First-principles data

We ran DFT-PBEsol on CaMgB8 (Pmn21) and found that its mixing energy relative to MgB4 and CaB4 in the Pnma structure is 16.28 meV atom⁻¹.